First-principles data

| Compound | Space group | Case | Theory | Result |
|---|---|---|---|---|
| CuAl2 | I4/mcm | V migration by the vacancy mechanism, on Al's site, paired with a vacancy of Al | PBEsol on r2SCAN geometries | magnetic moment of V (at the transition state) 1.76 μB |
| TaB2 | P6/mmm, #191 | vanadium substitutional on Ta | RPBE on r2SCAN geometries | magnetic moment of V 0.61 μB |